Simulation summary

At the r2SCAN level, germanium replacing indium (next to 4 Au, 3 Sb and 3 Sn) in Au₄In₃SnSb₄ (#8) (1-in-9 replacement) shows a substitution energy E_sub of 0.88 eV.